First-principles data

formula & system & method & remark & lowest single-hop migration barrier of N$_2$ in charge state 0 [eV] \\
\hline
interstitial N$_2$ molecule in In$_2$O$_3$ (amorphous) & mean over sites next to voids & HISS & a learned potential made the glass; not checked against measurements; a lower hop is often missed; one hop doesn't show how mobile it is; the sites that gave a value needn't be typical & 1.51 \\